{"compound": "a-InGaZnO4 model prepared by cooling at 3 K/ps", "system": "In atom (with a share of the trapped electrons; neighbours O at 2.16, 2.26 and 2.43 Å; nearest metal Zn at 2.92 Å; 3.52 Å from the defect) at interstitial H (charge -1; as a hydroxyl; nearest metals Ga at 2.4 Å, In at 2.7 Å, Ga at 2.7 Å, In at 2.9 Å and Ga at 3.2 Å)", "method": "r²SCAN", "remark": "a learned potential made the glass; it may ionize in a larger cell; metals trap two of the electrons, and in HSE06 such forms are almost never as stable as charge +1", "defect-induced increase in the s-electron population of the atom's sphere": 0.30}